Simulation summary

Q: What does HSE06 hybrid DFT give for platinum on the silicon site in 4H-silicon carbide (P6_3mc) (4H structure, defect on Si_h with net charge -1 and 3 unpaired electrons) (remark: its small supercell probably lowers the symmetry; from a small supercell, whose images affect the defect strongly)?
A: The distance from Pt to C (the 3 nearest C) is 2.06 Å, the stretching force constant between Pt and C (the 3 nearest C) is 9.6 eV/Å², the distance from Pt to C (the 4th nearest C) is 2.08 Å and the stretching force constant between Pt and C (the 4th nearest C) is 9.1 eV/Å².